Calculated properties

r2SCAN run on K8Li5Be7AlF30 (Pmm2, orthorhombic) finished: high-frequency dielectric constant = 1.69
r2SCAN run on ZrTi2S6 (C2/m, monoclinic) finished: high-frequency dielectric constant = 11.27, lowest zone-center optical phonon frequency = 54 cm⁻¹, highest phonon frequency at Γ with the non-analytical term correction = 381 cm⁻¹, average polar-mode frequency ⟨ω⟩ = 104 cm⁻¹
r2SCAN run on RbLiHfTe3 (Cmcm, orthorhombic) finished: high-frequency dielectric constant = 8.54, lowest optic-mode frequency ω_opt,min = 28 cm⁻¹, highest phonon frequency at Γ with the non-analytical term correction = 389 cm⁻¹, largest principal refractive index = 3.35, largest principal value of Z*(Hf) = 8.50 e
r2SCAN run on Bi2(IO3)3(IO4) (P2_12_12_1, orthorhombic) finished: high-frequency dielectric constant = 4.50, lowest zone-center optical phonon frequency = 29 cm⁻¹, highest phonon frequency at Γ with the non-analytical term correction = 818 cm⁻¹, average polar-mode frequency ⟨ω⟩ = 71 cm⁻¹
r2SCAN run on CsRb2LuF6 (P2_1, monoclinic) finished: high-frequency dielectric constant = 2.08, lowest zone-center optical phonon frequency = 33 cm⁻¹, highest phonon frequency at Γ with the non-analytical term correction = 478 cm⁻¹
r2SCAN run on Mg6SbAsN2 (Fm-3m, cubic) finished: high-frequency dielectric constant = 9.44, lowest zone-center optical phonon frequency = 46 cm⁻¹, highest phonon frequency at Γ with the non-analytical term correction = 577 cm⁻¹, average polar-mode frequency ⟨ω⟩ = 148 cm⁻¹
r2SCAN run on Ca(BF4)F (C2/c) finished: high-frequency dielectric constant = 1.81
r2SCAN run on Na5Hf2F13 (C2/m, monoclinic) finished: high-frequency dielectric constant = 2.02, lowest optic-mode frequency ω_opt,min = 53 cm⁻¹, highest phonon frequency at Γ with the non-analytical term correction = 596 cm⁻¹, largest principal refractive index = 1.43, largest principal value of Z*(Hf) = 4.41 e